Calculated properties

Within DD-PBE0 on HSE06 geometries, a pair made of a S atom occupying an O lattice site and a Sr atom occupying a Hf lattice site in monoclinic HfO2 (charge +1, spin 1/2, on the O site with 3 Hf at a mean 2.08 Å, about C1 symmetry, nucleus: Hf with 7 O at 2.09 to 2.25 Å and 1 S at 2.57 Å, 2.57 Å from the atom with the most spin) (remark: this charge is never the stable one; the isotropic part lacks core polarization) is found to have an A_iso(¹⁷⁷Hf) of -6.22 MHz and a ¹⁷⁷Hf anisotropic hyperfine parameter b (A∥ = a + 2b) of 0.41 MHz.